DFT results

* LiAlTe2 [I-42d], Mg on Al's site: r²SCAN+rVV10 with HSE06 band edges (remark: further charges may be stable) transition level above valence band (0/-1) 0.55 eV, transition level below conduction band (0/-1) 2.53 eV
* HgCd2O3 [R-3m], Cl_O, 3b site (0, 0, 0.5): r²SCAN with HSE06 band edges (remark: further charges may be stable) transition level above valence band (+1/0) 1.30 eV, transition level below conduction band (+1/0) 0.02 eV